{"formula": "LaNiRhSnAs", "sg": "P4/nmm, tetragonal", "xc": "r2SCAN", "N(EF) [per eV per atom]": 0.74}